Calculated properties

Crystal & Case & Functional & Remark & Result \\
\hline
the gas-phase reaction SiCl(CH3)3 + cyclo[OSiH2OSiH2OSiH2] → Si(CH3)3(OSiH2OSiH2OSiH2Cl) & second reactant: a molecular model of a siloxane ring of three Si; surface modeled: silica & r2SCAN-D4//ωB97X-D3(BJ) & not checked against measurements & reaction enthalpy at 298 K -22.6 kJ/mol \\
gas-phase reaction CH3NH2 → CH2NH2 + H & - & RPBE//PBE0-D3(BJ) & not checked against measurements & reaction enthalpy at 298 K 358.3 kJ/mol \\
PtCl2(CO)2 + SiH(CH3)3 → PtHCl(CO)2 + SiCl(CH3)3 (gas-phase ligand exchange) & - & r2SCAN-D4//ωB97X-D3(BJ) & not checked against measurements & reaction enthalpy at 298 K -86.0 kJ/mol \\
gas-phase reaction MnCp2 + NH3 → MnCp(NH2) + CpH & - & ωB97M(2)//PBE0-D3(BJ) & not checked against measurements; a ground state's spin is unsure & reaction enthalpy at 298 K 79.8 kJ/mol \\
gas-phase reaction Sn(OiPr)2 → Sn(OH)(OiPr) + propene & - & PBE0-D3(BJ) & not checked against measurements & reaction enthalpy at 298 K 67.2 kJ/mol; reaction entropy at 298 K and 1 bar 176 J/(mol K) \\
gas-phase ligand-exchange route leading from MoO2I2 + SiH3N(CH3)2 to MoO2(N(CH3)2)I + SiH3I & - & PBE0-D3(BJ)//ωB97X-D3(BJ) & not checked against measurements & reaction enthalpy at 298 K -23.3 kJ/mol \\
gas-phase reaction SiHMe3 + NH3 → SiMe3(NH2) + H2 & - & ωB97M(2)//PBE0-D3(BJ) & - & reaction enthalpy at 298 K -44.3 kJ/mol \\
gas-phase reaction NiCp(NO) → Ni(NO) + Cp & - & RPBE//PBE0-D3(BJ) & not checked against measurements & reaction enthalpy at 298 K 377.0 kJ/mol \\
gas-phase reaction InCl2(NHiPr) → InHCl2 + HN=CMe2 & - & ωB97M-V//PBE0-D3(BJ) & not checked against measurements & reaction enthalpy at 298 K 78.4 kJ/mol; Gibbs energy of reaction at 298 K and 1 bar 28 kJ/mol; Gibbs energy of reaction at 500 K and 1 bar -10 kJ/mol; Gibbs energy of reaction at 700 K and 1 bar -47 kJ/mol \\
gas-phase reaction Al(N(CH3)2)2(CH3O) → Al(N(CH3)2)(CH3O) + N(CH3)2 & - & optB88-vdW//PBE0-D3(BJ) & not checked against measurements & reaction enthalpy at 298 K 352.4 kJ/mol \\
gas-phase reaction Ti(C5Me5)(OiPr)3 → Ti(C5Me5)(OH)(OiPr)2 + propene & - & PBE0-D3(BJ) & not checked against measurements & reaction enthalpy at 298 K 83.8 kJ/mol; reaction entropy at 298 K and 1 bar 185 J/(mol K) \\
gas-phase reaction Hf(iBu)(NMe2)3 → HfH(NMe2)3 + Me2C=CH2 & - & ωB97M(2)//PBE0-D3(BJ) & not checked against measurements & reaction enthalpy at 298 K 103.7 kJ/mol \\
gas-phase reaction NH3 + Si(OH)3(Si(OH)3) → SiH(OH)3 + Si(OH)3(NH2) & second reactant: a molecular model of an oxygen vacancy, which is an Si-Si bond; surface modeled: silica & PW6B95-D3(BJ)//ωB97X-D3(BJ) & not checked against measurements & reaction enthalpy at 298 K -87.4 kJ/mol \\
protolytic elimination of CH3CHCH2 from Ir(CH2CHCH2)(CO)3 + HI to form IrI(CO)3 in the gas phase & - & r2SCAN-D4//ωB97X-D3(BJ) & the same calculation in ωB97M-V missed its lab check on transition metals' reaction enthalpies & reaction enthalpy at 298 K -85.2 kJ/mol \\
the gas-phase reaction Al(CH3CH(CH2)CH3)2(N(CH3)2) → Al(CH3CH(CH2)CH3)(N(CH3)2)(CH3) + CH3CHCH2 & - & ωB97M(2)//PBE0-D3(BJ) & not checked against measurements & reaction enthalpy at 298 K 80.8 kJ/mol \\
gas-phase reaction PtO → Pt + O & - & ωB97M-V//PBE0-D3(BJ) & not checked against measurements; spin-orbit coupling is treated only roughly; a ground state's spin is unsure & reaction enthalpy at 298 K 324.6 kJ/mol \\